Simulation summary

NaSnSb in P63mc, (10-10) surface, 14.9 Å film / GGA-PBE (remark: doubtful: it includes the strain energy of another functional's geometry) / surface formation energy: 0.52 J/m2
In2Al3P4As (11-20) surface in R3m, 6.0-Å-thick slab / r²SCAN (remark: doubtful: it includes the strain energy of another functional's geometry) / surface formation energy: 0.89 J/m2
ZrTiGe2 in Amm2, (010) surface, 3.9 Å film / GGA-PBEsol (remark: doubtful: it includes the strain energy of another functional's geometry) / surface formation energy: 1.90 J/m2
GaAlN2 (11-20) surface in R3m, 7.8-Å-thick slab / GGA-PBE (remark: doubtful: it includes the strain energy of another functional's geometry) / surface formation energy: 2.03 J/m2
rutile hafnium dioxide (001) surface, 9.7-Å-thick slab / SevenNet-0 (machine-learned potential) / surface formation energy: 1.67 J/m2
Li9Al4 (001) surface in C2/m, 5.2-Å-thick slab / r2SCAN+D3(BJ) (remark: doubtful: it includes the strain energy of another functional's geometry) / surface formation energy: 0.71 J/m2
PdAl2 (111) surface in Fm-3m, 6.9-Å-thick slab / PET-OMAD-S (machine-learned potential) / surface formation energy: 1.14 J/m2
phenacite-type germanium(IV) nitride (0001) surface, 6.2-Å-thick slab / PET-OMat-S (machine-learned potential) / surface formation energy: 1.88 J/m2